DFT results

Compound & Space group & System & Functional & Remark & d-orbital spin population in the atom's PAW sphere [electrons] \\
\hline
C & Fd-3m & substitutional Li impurity, charge +1, spin 1, about C3v symmetry, nucleus: Li with 10 C at 1.73 to 2.43 Å, part of the defect, 1.73 Å from the atom with the most spin & HSE06 & may be spin-contaminated & 0.002 \\